First-principles data

compound	space group	system	method	remark	result
free pair of neutral arsenic and tin atoms	-	state: lowest found, energy reference: free atoms	scalar-relativistic LDA	not checked against measurements	pair potential V(r) at r = 0.3 Å 9915.9 eV; pair potential V(r) at r = 0.35 Å 6688.3 eV; pair potential V(r) at r = 0.4 Å 4730.0 eV; pair potential V(r) at r = 0.45 Å 3337.6 eV; pair potential V(r) at r = 0.5 Å 2387.9 eV; pair potential V(r) at r = 0.6 Å 1327.5 eV
gas-phase dissociative electron attachment e⁻ + Ti(CF3)(OMe)3 → Ti(OMe)3⁻ + CF3	-	-	r2SCAN-D4//ωB97X-D3(BJ)	not checked against measurements	thermochemical onset at 0 K 2.71 eV
an isolated pair of neutral Ne and Fe atoms	-	lowest electronic state found, classical scattering by the repulsive part of the potential, by centre-of-mass energy	scalar-relativistic LDA	not checked against measurements	σ_MT(E = 100 eV) 2.48 Å²; σ_MT(E = 300 eV) 1.37 Å²; σ_MT(E = 1000 eV) 0.657 Å²; σ_MT(E = 3000 eV) 0.301 Å²
α-quartz SiO2	-	Ge(Si)–C(O), charge 0, C1 symmetry, local vibrational mode: the only one, an asymmetric Si-C-Ge stretch, in a phonon gap	RPBE at r2SCAN's lattice	its lab check passed, but had no case like this	ω_harm 1006 cm⁻¹
monoclinic HfO2	P21/c	La on Hf's site, charge -1	HSE06	-	on-site force constant of La along the softest direction 17.6 eV/Å²; La self-force constant in the principal direction of intermediate stiffness 22.3 eV/Å²; on-site spring constant k_max of lanthanum in the direction of greatest stiffness 25.4 eV/Å²
gaseous BiPh3⁺	-	doublet, cation of: triphenylbismuth	ωB97X-D3(BJ)	-	net atomic charge of bismuth in the Hirshfeld scheme 0.61 e; Hirshfeld charge on each phenyl ligand 0.13 e; Hirshfeld spin density on Bi 0.52; Hirshfeld spin population on each phenyl ligand 0.16
Ti5Si3	P63/mcm	neutral Ti vacancy, the lowest of the inequivalent Ti sites, removed Ti referred to the pure element	r2SCAN+rVV10 on rescaled r2SCAN geometries	not checked against measurements	formation energy 2.95 eV
loss of one H atom from adsorbed CCHCH2CCCH2CH2CHO to the Ir(211) surface, leaving CCHCH2CCCH2CH2CO* and H*	-	-	rev-vdW-DF2	this method missed its lab check	transition-state energy relative to the adsorbed reactant 0.42 eV
bare amorphous InGaZnO4 surface	-	etch step *GaCl2 + *O + HCl(g) → *GaCl2-Cl + *O-H (HCl splitting its H-Cl bond; once the site has reacted with 2 HCl), 1.16 nm² surface cell	ωB97M-V//r2SCAN+rVV10	not checked against measurements; one patch of a glass that a learned potential made	binding energy of the reactant on the surface before reaction (negative if bound) -0.72 eV
S substituting for Al at the coincidence interface of Al-terminated θ-CuAl2(001) with two sheets of graphene	-	1 solute per 1.08 nm², 3:20 surface-cell coincidence, twist 15°, graphene strain 3.5% and -0.4%	rev-vdW-DF2	not checked against measurements; an idealized interface, with no sites tried inside the graphene; the solute relaxes over 1 Å off that site	min E_seg vs. substitutional solute in bulk CuAl2 (E_seg < 0: segregation favored) -1.10 eV
gaseous In(SiCl3)Cl2	-	name: dichloro(trichlorosilyl)indium	binary-encounter-Bethe (BEB) theory on Hartree-Fock orbitals with an ωB97M-V threshold	not checked against measurements	electron-impact TICS at 100 eV 19.7 Å²; electron-impact TICS at 200 eV 15.6 Å²; electron-impact TICS at 500 eV 9.16 Å²; electron-impact TICS at 1000 eV 5.56 Å²
gas-phase formation of Mo(SiCl3)Cl4 and HCl from MoCl5 and SiHCl3 by silylation	-	-	PW6B95-D3(BJ)//ωB97X-D3(BJ)	not checked against measurements	molar reaction enthalpy Δ_rH at T = 298 K 38.8 kJ/mol